| formula | space group | system | method | result |
|---|---|---|---|---|
| O8 Sb1 Ti3 Zn2 | R$\bar{3}$m | lattice parameters set to Zn$_{2}$SbNi$_{3}$O$_{8}$ values | DFT-r2SCAN | C$_{33}$ 402.3 GPa; C$_{44}$ 38.35 GPa; Poisson's ratio (Voigt–Reuss–Hill average) 0.415; longitudinal acoustic velocity (polycrystalline average) 7.149 km/s; shear sound speed (polycrystalline) 2.730 km/s; Debye temperature from elastic constants 418.9 K |
| Hg1 La1 Pb1 | P6$_{3}$mc | - | DFT-PBEsol | C$_{33}$ 68.75 GPa; C$_{44}$ 30.97 GPa; Poisson's ratio (Voigt–Reuss–Hill average) 0.325; longitudinal acoustic velocity (polycrystalline average) 2.777 km/s; shear sound speed (polycrystalline) 1.415 km/s; Debye temperature from elastic constants 155.7 K |
| Ag1 Hf1 Si2 | P4/nmm | lattice parameters set to HfCuSi$_{2}$ values | DFT-r2SCAN | C$_{33}$ 256.7 GPa; C$_{44}$ 110.3 GPa; Poisson's ratio (Voigt–Reuss–Hill average) 0.277; longitudinal acoustic velocity (polycrystalline average) 5.886 km/s; shear sound speed (polycrystalline) 3.271 km/s; Debye temperature from elastic constants 439.2 K |
| CaTlO6I | P312 | - | DFT-PBEsol | C$_{33}$ 93.67 GPa; C$_{44}$ 34.03 GPa; Poisson's ratio (Voigt–Reuss–Hill average) 0.314; longitudinal acoustic velocity (polycrystalline average) 4.760 km/s; shear sound speed (polycrystalline) 2.477 km/s; Debye temperature from elastic constants 341.5 K |
| Co6AlGaSi4 | P6/mmm | - | DFT-PBEsol | C$_{33}$ 364.9 GPa; C$_{44}$ 104.1 GPa; maximum site-projected spin moment 0.188 μ_B; Poisson's ratio (Voigt–Reuss–Hill average) 0.256; longitudinal acoustic velocity (polycrystalline average) 7.397 km/s; shear sound speed (polycrystalline) 4.239 km/s |
| Ga4B3N7 | R3m | - | DFT-r2SCAN | C$_{33}$ 640.5 GPa; C$_{44}$ 115.2 GPa; Poisson's ratio (Voigt–Reuss–Hill average) 0.330; empirical Vickers hardness estimate 13.87 GPa; longitudinal acoustic velocity (polycrystalline average) 8.207 km/s; shear sound speed (polycrystalline) 4.130 km/s |
| V2CS | P63/mmc | - | DFT-r2SCAN | C$_{33}$ 346.8 GPa; C$_{44}$ 131.6 GPa; Poisson's ratio (Voigt–Reuss–Hill average) 0.265; longitudinal acoustic velocity (polycrystalline average) 8.110 km/s; shear sound speed (polycrystalline) 4.583 km/s; Debye temperature from elastic constants 677.4 K |
| C3 N1 Nb2 V2 | R$\bar{3}$m | - | DFT-PBEsol | C$_{33}$ 541.5 GPa; C$_{44}$ 209.3 GPa; Poisson's ratio (Voigt–Reuss–Hill average) 0.246; longitudinal acoustic velocity (polycrystalline average) 8.972 km/s; shear sound speed (polycrystalline) 5.204 km/s; Debye temperature from elastic constants 803.6 K |